At the ωB97X-D3(BJ) level, gaseous Al(CH3)I2 shows a net dipole moment of 1.76 D. At the scalar-relativistic r²SCAN level, an isolated neutral Ga–Ge atom pair (most stable electronic state found, plus sign indicates excess positive charge on the Ge side) shows an electric dipole moment at an internuclear distance of 0.6 Å of 0.08 D, an electric dipole moment at an internuclear distance of 0.7 Å of 0.16 D, an electric dipole moment at an internuclear distance of 0.8 Å of 0.06 D, an electric dipole moment at an internuclear distance of 0.9 Å of -0.11 D, an electric dipole moment at an internuclear distance of 1 Å of -0.20 D and an electric dipole moment at an internuclear distance of 1.1 Å of -0.04 D. According to scalar-relativistic r²SCAN, an isolated neutral Rb–Mo atom pair (most stable electronic state found, plus sign indicates excess positive charge on the Mo side) has an electric dipole moment at an internuclear distance of 2.4 Å of -5.53 D, an electric dipole moment at an internuclear distance of 2.6 Å of -5.17 D, an electric dipole moment at an internuclear distance of 2.8 Å of -4.94 D and an electric dipole moment at an internuclear distance of 3 Å of -4.81 D. According to scalar-relativistic r²SCAN, an isolated neutral Rb–Zr atom pair (most stable electronic state found, plus sign indicates excess positive charge on the Zr side) has an electric dipole moment at an internuclear distance of 0.3 Å of -1.15 D, an electric dipole moment at an internuclear distance of 0.35 Å of -0.60 D, an electric dipole moment at an internuclear distance of 0.4 Å of -0.69 D, an electric dipole moment at an internuclear distance of 0.45 Å of 0.01 D, an electric dipole moment at an internuclear distance of 0.5 Å of -0.66 D and an electric dipole moment at an internuclear distance of 0.6 Å of -0.84 D. According to ωB97M-V without VV10//ωB97X-D3(BJ), gaseous HfF4(AsH3) (name: (arsine)tetrafluorohafnium) has a net dipole moment of 4.26 D. At the scalar-relativistic r²SCAN level, an isolated neutral Cu–Ga atom pair (most stable electronic state found, plus sign indicates excess positive charge on the Ga side) shows an electric dipole moment at an internuclear distance of 1.2 Å of 0.47 D, an electric dipole moment at an internuclear distance of 1.3 Å of 0.32 D, an electric dipole moment at an internuclear distance of 1.4 Å of 0.46 D, an electric dipole moment at an internuclear distance of 1.5 Å of 0.28 D, an electric dipole moment at an internuclear distance of 1.6 Å of 0.15 D and an electric dipole moment at an internuclear distance of 1.8 Å of 0.07 D. At the scalar-relativistic r²SCAN level, an isolated pair of neutral V and Cd atoms (lowest electronic state found, positive if the Cd end is positive) shows an electric dipole moment at an internuclear distance of 0.25 Å of -0.19 D, an electric dipole moment at an internuclear distance of 0.3 Å of 1.37 D, an electric dipole moment at an internuclear distance of 0.35 Å of 1.52 D, an electric dipole moment at an internuclear distance of 0.4 Å of 1.57 D, an electric dipole moment at an internuclear distance of 0.45 Å of 1.68 D and an electric dipole moment at an internuclear distance of 0.5 Å of 1.36 D. According to ωB97M-V without VV10//ωB97X-D3(BJ), gaseous Fe(CO)4(PH3) (name: tetracarbonyl(phosphine)iron) has a net dipole moment of 3.19 D. According to PBE0-D3(BJ), gaseous BBr3(PH3) has a permanent electric dipole moment of 5.25 D, an energy of the highest occupied molecular orbital of -7.57 eV, a calculated H-L gap of 6.78 eV, a ZPE of 90.0 kJ/mol, a standard absolute molar entropy, 298 K of 384 J/(mol K) and a harmonic vibrational frequency of the most intense IR band of 703 cm⁻¹. According to PBE0-D3(BJ), gaseous CuCp(PH3) has a permanent electric dipole moment of 3.59 D, an energy of the highest occupied molecular orbital of -5.73 eV, a calculated H-L gap of 5.16 eV, a ZPE of 290.3 kJ/mol, a standard absolute molar entropy, 298 K of 363 J/(mol K) and a harmonic vibrational frequency of the most intense IR band of 1027 cm⁻¹. According to PBE0-D3(BJ), gaseous MoCl has a permanent electric dipole moment of 4.49 D, an energy of the highest occupied molecular orbital of -6.09 eV, a calculated H-L gap of 3.47 eV, a ZPE of 2.2 kJ/mol, a standard absolute molar entropy, 298 K of 259 J/(mol K) and a harmonic vibrational frequency of the most intense IR band of 373 cm⁻¹. At the scalar-relativistic r²SCAN level, an isolated pair of neutral Zn and I atoms (lowest electronic state found, positive if the I end is positive) shows an electric dipole moment at an internuclear distance of 0.7 Å of 0.64 D, an electric dipole moment at an internuclear distance of 0.8 Å of 0.36 D, an electric dipole moment at an internuclear distance of 0.9 Å of 0.69 D, an electric dipole moment at an internuclear distance of 1 Å of 1.33 D, an electric dipole moment at an internuclear distance of 1.1 Å of 1.56 D and an electric dipole moment at an internuclear distance of 1.2 Å of 1.50 D. At the PBE0-D3(BJ) level, gaseous YI shows a permanent electric dipole moment of 3.21 D, an energy of the highest occupied molecular orbital of -4.81 eV, a calculated H-L gap of 2.76 eV, a ZPE of 1.3 kJ/mol, a standard absolute molar entropy, 298 K of 263 J/(mol K) and a harmonic vibrational frequency of the most intense IR band of 210 cm⁻¹. According to scalar-relativistic r²SCAN, an isolated neutral Si–Pb atom pair (most stable electronic state found, plus sign indicates excess positive charge on the Pb side) has an electric dipole moment at an internuclear distance of 1.2 Å of 0.40 D, an electric dipole moment at an internuclear distance of 1.3 Å of 0.48 D, an electric dipole moment at an internuclear distance of 1.4 Å of 0.57 D, an electric dipole moment at an internuclear distance of 1.5 Å of 0.65 D, an electric dipole moment at an internuclear distance of 1.6 Å of 0.73 D and an electric dipole moment at an internuclear distance of 1.8 Å of 0.86 D. According to ωB97M-V without VV10//ωB97X-D3(BJ), gaseous MoF4(OH) (name: tetrafluoro(hydroxo)molybdenum) has a net dipole moment of 1.43 D. At the PBE0-D3(BJ) level, gaseous V(NiPr2)4 shows a permanent electric dipole moment of 0.33 D, an energy of the highest occupied molecular orbital of -5.48 eV, a calculated H-L gap of 4.69 eV, a ZPE of 2057.7 kJ/mol, a standard absolute molar entropy, 298 K of 927 J/(mol K) and a harmonic vibrational frequency of the most intense IR band of 3051 cm⁻¹. According to scalar-relativistic r²SCAN, an isolated pair of neutral Mn and W atoms (lowest electronic state found, positive if the W end is positive) has an electric dipole moment at an internuclear distance of 0.3 Å of 0.00 D, an electric dipole moment at an internuclear distance of 0.35 Å of 1.10 D, an electric dipole moment at an internuclear distance of 0.4 Å of -1.71 D, an electric dipole moment at an internuclear distance of 0.45 Å of 0.38 D, an electric dipole moment at an internuclear distance of 0.5 Å of 0.41 D and an electric dipole moment at an internuclear distance of 0.6 Å of 0.22 D. At the PBE0-D3(BJ) level, gaseous SiHBr3 shows a molecular dipole of 0.62 D, a HOMO level of -8.55 eV, a calculated H-L gap of 7.35 eV, a zero-point energy of 32.9 kJ/mol and a S⦵ at 298 K of 348 J/(mol K). According to PBE0-D3(BJ), gaseous LaCp2(SMe) has a permanent electric dipole moment of 2.14 D, an energy of the highest occupied molecular orbital of -5.97 eV, a calculated H-L gap of 4.48 eV, a ZPE of 538.1 kJ/mol, a standard absolute molar entropy, 298 K of 517 J/(mol K) and a harmonic vibrational frequency of the most intense IR band of 788 cm⁻¹. According to scalar-relativistic r²SCAN, an isolated pair of neutral In and Tl atoms (lowest electronic state found, positive if the Tl end is positive) has an electric dipole moment at an internuclear distance of 0.4 Å of -1.04 D, an electric dipole moment at an internuclear distance of 0.45 Å of 3.19 D, an electric dipole moment at an internuclear distance of 0.5 Å of 2.80 D, an electric dipole moment at an internuclear distance of 0.6 Å of 0.58 D, an electric dipole moment at an internuclear distance of 0.7 Å of -0.34 D and an electric dipole moment at an internuclear distance of 0.8 Å of -0.72 D. At the PBE0-D3(BJ) level, gaseous Zr(OMe)4(NCMe) (NCMe: acetonitrile) shows a permanent electric dipole moment of 7.31 D, an energy of the highest occupied molecular orbital of -6.83 eV, a calculated H-L gap of 6.11 eV, a ZPE of 554.4 kJ/mol, a standard absolute molar entropy, 298 K of 643 J/(mol K) and a harmonic vibrational frequency of the most intense IR band of 1212 cm⁻¹. At the ωB97X-D3(BJ) level, gaseous Rh(CH2CHCHCH2)(CH3) shows a net dipole moment of 1.62 D. According to ωB97X-D3(BJ), gaseous RuO3(NHSi(OSiH3)3)(OH) (remark: a species has a lower, rearranged form) has a net dipole moment of 1.10 D. At the ωB97M-V without VV10//ωB97X-D3(BJ) level, gaseous HfF3(NH2) (name: amidotrifluorohafnium) shows a net dipole moment of 2.39 D.